crystal, case, functional, remark, dissociation energy at 0 K [eV]
gas-phase reaction SeBr4⁻ → SeBr3⁻ + Br, -, ωB97M-V//ωB97X-D3(BJ), not checked against measurements, 0.88
gas-phase reaction MoO2ClBr⁻ → MoOClBr⁻ + O, -, ωB97M-V//ωB97X-D3(BJ), "not checked against measurements; unsure, as CCSD(T) disagrees", 6.32
the gas-phase dissociation C6H5Br⁻ → Ph⁻ + Br, parent molecule: bromobenzene, ωB97M-V//ωB97X-D3(BJ), not checked against measurements, 2.39
neutral loss of Cl from rearranged gaseous CHClBr2⁺ yielding the fragment ion CHBr2⁺, -, ωB97M-V//ωB97X-D3(BJ), not checked against measurements, 1.11
loss of neutral OH from TaF3(OH)⁻ to form TaF3⁻ in the gas phase, -, ωB97M-V//ωB97X-D3(BJ), not checked against measurements, 5.52
gas-phase dissociation SbMe2(NHMe)⁺ → SbMe(NHMe)⁺ + CH3, -, ωB97M-V//ωB97X-D3(BJ), not checked against measurements, 1.45
the gas-phase dissociation GeFCl⁻ → GeF⁻ + Cl, -, ωB97M-V//ωB97X-D3(BJ), not checked against measurements, 4.41
the gas-phase dissociation InCl3(OMe2)⁺ → InCl3⁺ + Me2O, -, ωB97M-V//ωB97X-D3(BJ), not checked against measurements, 1.94
gas-phase dissociation Rh(MeCp)(cod)⁺ → Rh(MeCp)⁺ + cod, "cod: 1,5-cyclooctadiene", ωB97M-V//ωB97X-D3(BJ), not checked against measurements, 3.37
gas-phase dissociation HfMe(NMe2)⁺ → HfMe + NMe2⁺, -, ωB97M-V//ωB97X-D3(BJ), "not checked against measurements; a ground state's spin is unsure; the ion is taken intact, though it has a lower isomer", 6.56
the gas-phase dissociation AuMe(CO)⁺ → AuMe + CO⁺, -, ωB97M-V//ωB97X-D3(BJ), not checked against measurements, 6.51
the gas-phase dissociation GeClI3⁻ → GeI3 + Cl⁻, -, ωB97M-V//ωB97X-D3(BJ), not checked against measurements, 2.49
gas-phase fragmentation of InCl2(OH)⁺ to Cl⁺ and neutral InCl(OH), -, ωB97M-V//ωB97X-D3(BJ), not checked against measurements, 6.10
the gas-phase dissociation SiEtCl3⁻ → SiCl3⁻ + C2H5, -, ωB97M-V//ωB97X-D3(BJ), not checked against measurements, 1.15
gas-phase dissociation GeEtCl3⁻ → GeEtCl2⁻ + Cl, -, ωB97M-V//ωB97X-D3(BJ), not checked against measurements, 2.39
gas-phase fragmentation of GeCl2I2⁺ to Cl⁺ and neutral GeClI2, -, ωB97M-V//ωB97X-D3(BJ), not checked against measurements, 6.98